Calculated properties

LiIrP2 (P63/mmc) by DFT-r2SCAN => density ρ 7.86 g/cm3, signed distance to the hull of all other phases (positive above) 210 meV atom⁻¹, cohesive energy E_c 4.51 eV/atom
Ti2Pd2Pb (P4/mbm) by DFT-r2SCAN => density ρ 9.76 g/cm3, signed distance to the hull of all other phases (positive above) 51 meV atom⁻¹, cohesive energy E_c 4.48 eV/atom, total DOS at the Fermi energy 0.69 per eV per atom
ScCoSb (Pnma) by DFT-r2SCAN => density ρ 6.93 g/cm3, signed distance to the hull of all other phases (positive above) 98 meV atom⁻¹, cohesive energy E_c 4.42 eV/atom, total DOS at the Fermi energy 0.15 per eV per atom
LiCo2CrO4 (P2/c) by r²SCAN+U => density ρ 5.43 g/cm3, signed distance to the hull of all other phases (positive above) 36 meV atom⁻¹
VTcF7 (P4/m) by r²SCAN+U => density ρ 2.96 g/cm3
Li6AlP3 (Cm) by LAK => density ρ 1.79 g/cm3, signed distance to the hull of all other phases (positive above) 34 meV atom⁻¹
In2Cr6Se5S7 (Imm2) by DFT-r2SCAN => density ρ 4.46 g/cm3, signed distance to the hull of all other phases (positive above) 23 meV atom⁻¹
NaV2H7 (Cmcm) by DFT-PBE => density ρ 3.19 g/cm3, signed distance to the hull of all other phases (positive above) 49 meV atom⁻¹, cohesive energy E_c 2.89 eV/atom, total DOS at the Fermi energy 0.32 per eV per atom
orthorhombic perovskite LaMnO3 by r²SCAN+U => density ρ 6.61 g/cm3, signed distance to the hull of all other phases (positive above) -35 meV atom⁻¹, total DOS at the Fermi energy 0.09 per eV per atom; vs experiment: density = 6.89 g/cm³ (pseudocubic distorted perovskite, calculated from crystal structure)
Li5CSe2 (C2/m) by DFT-r2SCAN => density ρ 2.59 g/cm3, signed distance to the hull of all other phases (positive above) 16 meV atom⁻¹, cohesive energy E_c 3.65 eV/atom
LiMoF4 (P2/c) by r²SCAN+U => density ρ 4.24 g/cm3, signed distance to the hull of all other phases (positive above) 23 meV atom⁻¹
Cr3GeC (Cmcm) by DFT-PBE => density ρ 7.00 g/cm3, signed distance to the hull of all other phases (positive above) 25 meV atom⁻¹, cohesive energy E_c 4.87 eV/atom, total DOS at the Fermi energy 0.75 per eV per atom
CaPa2As4 (Cc), spin-unpolarized by DFT-r2SCAN => density ρ 8.26 g/cm3, cohesive energy E_c 4.98 eV/atom
CsNbTe3 (P63/mmc) by r²SCAN+rVV10 => density ρ 5.69 g/cm3, signed distance to the hull of all other phases (positive above) 4 meV atom⁻¹, cohesive energy E_c 3.78 eV/atom, total DOS at the Fermi energy 0.43 per eV per atom
BaCaBe4N4 (Cccm) by r²SCAN+rVV10 => density ρ 3.76 g/cm3, signed distance to the hull of all other phases (positive above) 34 meV atom⁻¹, cohesive energy E_c 5.14 eV/atom
CuMg3O4 (I4/mcm) by DFT-r2SCAN => density ρ 4.46 g/cm3, signed distance to the hull of all other phases (positive above) 21 meV atom⁻¹, cohesive energy E_c 4.95 eV/atom